DFT results

URe3O12 in Im-3m
functional: PBEsol
density of states within about 0.4 eV of the Fermi level: 0.349 states/eV per atom
shear modulus (Hill average): 93.89 GPa
Young's modulus (Hill average): 246.0 GPa
highest zone-centre vibration of the computed cell: 970.2 cm⁻¹
Poisson's ratio (Hill average): 0.310
longitudinal speed of sound in a polycrystal: 6.898 km/s

RhInBi(110) in F-43m, 6.8 Å thick layer
functional: SG4
work function: 4.17 eV

iron thioindate (FeIn2S4) in I-42m
functional: PBEsol
energy of formation: -0.46 eV per atom

Ti4CuAl in P4/mmm, neutral aluminum on the copper site (Al(Cu)), 24-atom cell, chemical potentials of the pure elements
functional: r2SCAN
defect formation energy: -0.36 eV

Ba2PdZn4Ge3 in C222, Ga substituting for Zn (site 1 of 3), 1 in 12
functional: MACE-MPA-0 (machine-learned potential)
substitution energy: -0.05 eV

BaSrSn2Se4 in P2/m, silver at the tin position (Ag(Sn)) (site 1 of 2), substituted fraction x = 1/8
functional: PBEsol
lattice constant a: 7.574 Å
lattice constant b: 4.396 Å
lattice constant c: 7.527 Å
mean distance from the doped site to its 6 nearest neighbours: 3.080 Å
change in volume per atom: -0.748 %

Sr2LuNbO6 in P21/c, neutral Sr vacancy, 40-atom cell
functional: HSE06
computed widest gap near the Fermi level: 4.004 eV
computed gap between filled and empty levels: 0.222 eV
net spin moment of the cell: 2 μB
largest spin moment on one atom: 0.388 μB

SnTiF6 in C2/c, neutral interstitial hydrogen atom (H(i)), 48-atom cell, chemical potentials of the pure elements
functional: r2SCAN+D3(BJ)
defect formation energy: 0.96 eV

tetragonal SrTiO3 in I4/mcm, F substituting for O (6-fold site), 4.17% F
functional: r2SCAN
lattice constant a: 5.529 Å
lattice constant c: 7.886 Å
mean distance from the doped site to its 2 nearest neighbours: 2.114 Å
change in volume per atom: 0.668 %

Ti2NbB4 in Immm, zirconium at the niobium position (Zr(Nb)), substituted fraction x = 1/5
functional: PBEsol
density of states within about 0.4 eV of the Fermi level: 0.331 states/eV per atom

indium bismuthide (InBi) in P4/nmm, (100) facet, 9.8 Å thick layer
functional: LDA
remark: doubtful
density of states within about 0.2 eV of the Fermi level: 0.399 states/eV per atom

Au2Cu8Si(100) in C2/m, 6.3 Å thick layer
functional: r2SCAN
work function: 4.58 eV